Computed values

Calculations on a Fe(110)/ZnTe(110) junction with r2SCAN+rVV10 yield a shortest distance across the interface of 2.42 Å and an interfacial dipole energy of 0.828 eV.
With r2SCAN+rVV10, we obtain for a K$_{3}$Sb(0001)/K$_{2}$Pt(111) junction an interfacial work of separation of 0.393 J m-2, a shortest distance across the interface of 3.18 Å and an interfacial dipole energy of 0.584 eV.
Calculations on Hf$_{3}$Ge$_{2}$(110) on a CsBr(110) substrate with r2SCAN+rVV10 with HSE06 band edges (remark: this method failed a lab check: a barrier's change between two metals on one substrate) yield an E$_{c}$ − E$_{F}$ at the interface of 1.15 eV and an E$_{F}$ − E$_{v}$ at the interface of 4.41 eV.
Calculations on I-42d CuInTe2(110) on F-43m InAs(110) with r2SCAN+rVV10 with HSE06 band edges yield a valence band offset of CuInTe$_{2}$ with respect to InAs of 0.179 eV and a conduction band offset of CuInTe$_{2}$ with respect to InAs of 0.719 eV.
With r2SCAN, we obtain for SiO$_{2}$/HfO$_{2}$ (amorphous, oxide dipole layer with Ag/Sc = 75/25) (remark: a learned potential made the glass) a Vth change of -0.824 V, an increase in stack thickness of 1.95 Å and an excess energy per cation over the crystalline oxide of 0.043 eV.
With r2SCAN+rVV10, we obtain for a NiAl(111)/PdCu$_{3}$(111) junction, lattice match 3 an interfacial work of separation of 3.37 J m-2, a shortest distance across the interface of 2.37 Å and a contact potential difference Φ(NiAl) − Φ(PdCu$_{3}$) of -0.485 eV.
Calculations on P-3m1 MgI2(01-11) on Fd-3m Si(100), fit 3 with r2SCAN+rVV10 yield an interfacial work of separation of 0.652 J m-2, a shortest distance across the interface of 2.61 Å and an interfacial dipole energy of -0.0468 eV.
Calculations on the CoAl/CdTe(110) interface with r2SCAN yield an interfacial energy of 1.27 J m-2.